{"compound": "bare tungsten(110)", "system": "reaction OctSH → C8H17S* + H* (by C-H scission; OctSH = 1-octanethiol), 1.48 nm² surface unit cell", "method": "rev-vdW-DF2//r2SCAN+rVV10", "remark": "r2SCAN+rVV10 missed its lab check on barriers; crowded by its periodic images", "activation barrier (from the adsorbed state) [eV]": 0.83, "transition-state energy (relative to the separated reactants) [eV]": -1.44}
{"compound": "isolated system of one neutral iridium atom and one neutral gold atom", "system": "lowest-energy electronic state found", "method": "scalar-relativistic r2SCAN", "highest occupied orbital energy (0.45 Å apart) [eV]": -3.74, "highest occupied orbital energy (0.5 Å apart) [eV]": -4.87, "highest occupied orbital energy (0.6 Å apart) [eV]": -5.43, "highest occupied orbital energy (0.7 Å apart) [eV]": -5.87, "highest occupied orbital energy (0.8 Å apart) [eV]": -5.52, "highest occupied orbital energy (0.9 Å apart) [eV]": -5.22}
{"compound": "an extra Cl atom in amorphous Ru50Ta50", "system": "mean over cells", "method": "r2SCAN", "remark": "not checked against measurements; an unconverged hop may be higher; a learned potential made the glass", "zero-point correction to the activation energy of permeation (from Cl2 gas) [eV]": 0.02}
{"compound": "a-SiO₂ (4.1 OH/nm²)", "system": "reaction [C4H9O3P]H* + Ru(EtCp)(dmpd) → [C4H9O3P]Ru(EtCp)* + Hdmpd (Ru(EtCp)(dmpd) = (2,4-dimethylpentadienyl)(ethylcyclopentadienyl)ruthenium) at a full inhibitor layer of butylphosphonic acid (bound by BuPO3H2 + OH* → PC4H10O3* + H2O; 3.4 per nm²), 1.45 nm² surface unit cell", "method": "optB88-vdW//r2SCAN+rVV10", "remark": "not checked against measurements; a higher saddle may lie on the way; an unconfirmed saddle; one patch of a glass that a learned potential made; the slab has a lower form", "transition-state energy (relative to the separated reactants) [eV]": 0.43, "activation barrier (from the adsorbed state) [eV]": 1.61}
{"compound": "bixbyite diindium trioxide", "system": "defect pair of a Sn dopant on an In site and an In vacancy defect, charge -1, spin 1/2, on the In site with 6 O at a mean 2.18 Å and the In site with 6 O at a mean 2.19 Å, about C1 symmetry, nucleus: In with 6 O at 2.08 to 2.28 Å, 2.28 Å from the atom with the most spin", "method": "PBEsol on HSE06 geometries", "remark": "this charge is never the stable one", "quadrupole coupling eQVzz/h of ¹¹⁵In [MHz]": -102, "net spin on the atom (in its Voronoi cell) [electrons]": -0.006}
{"compound": "gas-phase reaction RhCp(CO)(PH3) → RhCp(PH3) + CO", "method": "a collision-limit estimate on CCSD(T)//PBE0-D3(BJ)", "remark": "not checked against measurements; a species has a lower, rearranged form", "log10 of an upper bound on the high-pressure rate constant in s⁻¹ (200 °C)": -8.1, "log10 of an upper bound on the high-pressure rate constant in s⁻¹ (300 °C)": -3.5, "log10 of an upper bound on the high-pressure rate constant in s⁻¹ (400 °C)": -0.2}
{"compound": "gas-phase reaction Ru(acac)2(cod) + H2 → RuH(acac)(cod) + Hacac", "system": "acac: acetylacetonato, cod: 1,5-cyclooctadiene", "method": "PBE0-D3(BJ)//ωB97M-V", "remark": "not checked against measurements; oxidative addition wasn't searched", "activation enthalpy at 298 K (one step, from separated reactants) [kJ/mol]": 76.5}
{"compound": "H-terminated Si(100)-(2×1), one H per dimer atom", "system": "etch step (*Ge)(*Si)(*SiH)SiH + H2O2(g) → (*Ge)(*Si)SiH(OH) + *SiH(OH) (H2O2 breaking the Si-Si dimer bond; Ge in place of one of the site's Si neighbours), surface unit cell of 1.18 nm²", "method": "RPBE//r2SCAN+rVV10", "remark": "not checked against measurements", "adsorption energy before reaction (negative if bound) [eV]": 0.10, "reaction energy (from the separated reactants to the product) [eV]": -4.34}
{"compound": "aqueous conversion of [Ni(C8H4O4)(H2O)5] (octahedral, triplet, ligand bound by 1 carboxyl O) to [Ni(C8H4O4)(H2O)4] (octahedral, triplet, ligand bound by 2 carboxyl O)", "system": "balanced by liquid water; ligand, in any protonation state: phthalate", "method": "LC-ωPBE-D3(BJ)/SMD//B3LYP-D4 with no outer waters", "remark": "not checked against measurements", "standard Gibbs energy change at 25 °C [kJ/mol]": 3.6}
{"compound": "CO2 adsorbed on fluorinated monoclinic ZrO2(-111), with 18.0 F per nm²", "system": "coverage 0.75 per nm², intact", "method": "r2SCAN+rVV10", "remark": "the surface is metastable, as it has a lower form", "shortest bond from adsorbate O to surface Zr [Å]": 2.66, "largest change in C-O bond length on adsorption [Å]": 0.010}
{"compound": "wurtzite aluminium nitride", "space_group": "P6₃mc", "system": "Ge dopant on a N site, charge +2, spin 3/2, about C3v symmetry, nucleus: Ge with 4 Al at 2.40 to 2.44 Å, part of the defect and with the most spin", "method": "DD-PBE0 on HSE06 geometries", "quadrupole coupling eQVzz/h of ⁷³Ge [MHz]": 9.58, "net spin on the atom (in its Voronoi cell) [electrons]": 1.410}
{"compound": "Sn single atom on pristine 1H-phase MoSe₂ monolayer, free-standing", "system": "transition-state structure for through-plane migration across the sheet", "method": "r2SCAN+rVV10", "deformation energy of the sheet [eV]": 7.05}
{"compound": "reaction RuCl* + H* → Ru* + HCl* on Ru/Si-terminated CsCl-type RuSi(110)", "method": "r2SCAN+rVV10//rev-vdW-DF2", "remark": "the same calculation in rev-vdW-DF2 missed its lab check", "activation barrier from the separately adsorbed reactants [eV]": 1.48}
{"compound": "a shorted capacitor of wurtzite Al0.67Sc0.33N (0001) between Ti-ended TiN(111) electrodes", "system": "10 cation planes thick, ordered alloy with zigzag chains of the rarer cation, rock-salt TiN strained to fit the film, abrupt single-domain model", "method": "r2SCAN+rVV10", "remark": "not checked against measurements; the electrode is strained by up to 5.6%", "out-of-plane zero-field polarization of the structure in the film's middle (counted from the layered hexagonal structure) [μC/cm²]": 111.3, "electric displacement field in the film's middle [μC/cm²]": 113.7, "out-of-plane strain in the film's middle (relative to the bulk at the same in-plane lattice) [%]": 0.6}
{"compound": "N(CH3)3 adsorbed on Rh(111) precovered with 11.9 AlF per nm²", "system": "1.01 nm² cell", "method": "RPBE//rev-vdW-DF2", "remark": "the same calculation in rev-vdW-DF2 missed its lab check on clean surfaces; the search may have missed a lower arrangement of the layer", "adsorption energy (negative if bound) [eV]": 0.11}
{"compound": "reaction Ru(C2H4)Cp(CO)2* → RuCp(CO)2* + C2H4* on Ru(10-11)", "method": "harmonic transition-state theory on r2SCAN+rVV10//rev-vdW-DF2", "remark": "the same calculation in rev-vdW-DF2 missed its lab check on barriers; DFT didn't follow the whole path", "log10 of the backward rate constant in s⁻¹ (300 °C, per site at unit coverages)": 7.0}